DFT results

Crystal; Space group; System; Functional; Work function Φ [eV]
hexagonal BaZnGa(11-20); P63/mmc; 10.9 Å film; rev-vdW-DF2; 3.05